DFT results

Compound  Space group  System  Functional  Result
ruthenium (Ru)  P6$_3$/mmc  interstitial C paired with Al substituting for Ru, cell with 96 lattice sites, defect–defect distance 3.33 Å, 3 bridging host atoms, C 6-fold coordinated to Ru  DFT-r2SCAN  change in the relaxation volume on pairing -0.2 Å³; largest displacement of a host atom 0.11 Å; Bader charge of Al 2.01 e; shortest Al-Ru distance 2.64 Å; displacement of Al off the lattice site 0.04 Å; Bader charge of C -0.84 e
aluminum (Al)  Fm$\bar{3}$m  interstitial H paired with Si substituting for Al, cell with 108 lattice sites, defect–defect distance 3.26 Å, 2 bridging host atoms, H 4-fold coordinated to Al  DFT-r2SCAN  change in the relaxation volume on pairing 0.1 Å³; largest displacement of a host atom 0.13 Å; Bader charge of Si -1.65 e; shortest Si-Al distance 2.78 Å; displacement of Si off the lattice site 0.03 Å; Bader charge of H -1.17 e
molybdenum (Mo)  Im$\bar{3}$m  interstitial H paired with Ti substituting for Mo, cell with 108 lattice sites, defect–defect distance 2.81 Å, 2 bridging host atoms, H 4-fold coordinated to Mo  DFT-r2SCAN  change in the relaxation volume on pairing 0.0 Å³; largest displacement of a host atom 0.08 Å; Bader charge of Ti 1.21 e; shortest Ti-Mo distance 2.74 Å; displacement of Ti off the lattice site 0.01 Å; Bader charge of H -0.54 e
copper (Cu)  Fm$\bar{3}$m  substitutional In-Pd pair (both on Cu sites), supercell of 108 sites, pair distance 3.53 Å, ideal sites 3.57 Å apart, 4 shared host neighbours  DFT-r2SCAN  change in the relaxation volume on pairing -0.2 Å³; largest displacement of a host atom 0.12 Å; Bader charge of In 0.44 e; shortest In-Cu distance 2.61 Å; displacement of In off the lattice site 0.02 Å; Bader charge of Pd -0.41 e
cobalt (Co)  Fm$\bar{3}$m  complex formed by two interstitial oxygen atoms, ferromagnetically aligned pair at a distance of 2.46 Å, each O in a cage of 6 cobalt atoms, cages sharing 2 host atoms, 108-site periodic cell  DFT-r2SCAN  change in the relaxation volume on pairing -0.3 Å³; largest displacement of a host atom 0.28 Å; Bader charge of O -1.17 e; shortest O-Co distance 1.93 Å
iridium (Ir)  Fm$\bar{3}$m  interstitial C paired with interstitial H, pair at 4.70 Å in a cell of 108 lattice sites, no bridging host atoms, 6 Ir in the first shell of C, 6 in that of H  DFT-r2SCAN  change in the relaxation volume on pairing 0.0 Å³; largest displacement of a host atom 0.11 Å; Bader charge of C -0.61 e; shortest C-Ir distance 2.03 Å; Bader charge of H 0.01 e; shortest H-Ir distance 1.93 Å
silver (Ag)  Fm$\bar{3}$m  substitutional In-Zn pair (both on Ag sites), supercell of 108 sites, pair distance 4.13 Å, ideal sites 4.11 Å apart, 4 shared host neighbours  DFT-r2SCAN  change in the relaxation volume on pairing 1.1 Å³; largest displacement of a host atom 0.04 Å; Bader charge of In 0.47 e; shortest In-Ag distance 2.92 Å; displacement of In off the lattice site 0.01 Å; Bader charge of Zn 0.33 e
copper dialuminide (CuAl$_2$)  I4/mcm  interstitial H paired with Ti substituting for Al, θ phase structure, 96-site supercell, 1.87 Å apart, sharing 2 host neighbours, H beside 2 Al  DFT-r2SCAN  change in the relaxation volume on pairing -1.5 Å³; largest displacement of a host atom 0.48 Å; Bader charge of Ti 1.20 e; shortest Ti-Al distance 2.71 Å; displacement of Ti off the lattice site 0.47 Å; Bader charge of H -0.93 e
tantalum (Ta)  Im$\bar{3}$m  interstitial H paired with interstitial N, 108-site supercell, pair separation 3.22 Å, 1 common host neighbor, H coordinated by 4 Ta and N by 6 Ta  DFT-r2SCAN  change in the relaxation volume on pairing 0.2 Å³; largest displacement of a host atom 0.38 Å; Bader charge of H -0.69 e; shortest H-Ta distance 1.90 Å; Bader charge of N -1.78 e; shortest N-Ta distance 2.02 Å
rhodium (Rh)  Fm$\bar{3}$m  interstitial C paired with Al substituting for Rh, 4.27 Å pair in a 108-site cell, 1 host atom common to both first shells, C–Rh coordination number 6  DFT-r2SCAN  change in the relaxation volume on pairing -0.2 Å³; largest displacement of a host atom 0.12 Å; Bader charge of Al 2.08 e; shortest Al-Rh distance 2.62 Å; displacement of Al off the lattice site 0.02 Å; Bader charge of C -0.56 e